DFT results

Formula; Space group; System; Method; Remark; Isotropic ⁷³Ge hyperfine constant [MHz]; ⁷³Ge axial hyperfine parameter b (defined by A∥ = a + 2b) [MHz]
rutile germanium oxide; No. 136; Hg replacing Ge, charge +1, spin 1/2, about D2h symmetry, nucleus: Ge with 6 O at 1.84 to 1.92 Å, 2.96 Å from the atom with the most spin, mean of 2 alike; hybrid DFT (HSE06); the isotropic part lacks core polarization; 2.43; -0.04
zinc-blende Si0.5Ge0.5; -; Si monovacancy paired with Sn replacing Ge, an ordered alloy, charge +1, spin 1/2, about Cs symmetry, nucleus: Ge with 3 Si at 2.40 to 2.43 Å, with the most spin; PBEsol on HSE06 geometries; "sensitive to the k-mesh; the isotropic part lacks core polarization"; -85.7; -9.23